Crystal  Space group  Method  Remark  Result
tetragonal NaCu2VS4  No. 111  TM  doubtful  directionally averaged hole effective mass (harmonic mean) 0.840 m_0
tetragonal La2Ir4GePb3  No. 115  r²SCAN  -  ΔH_f -0.37 eV per atom
monoclinic Ag5Pd3  No. 10  HSE03  -  DOS within ~0.2 eV of E_F 0.270 states/eV per atom
monoclinic AlBiO3  No. 12  r2SCAN+D3(BJ)  -  m_e* 0.73 m_0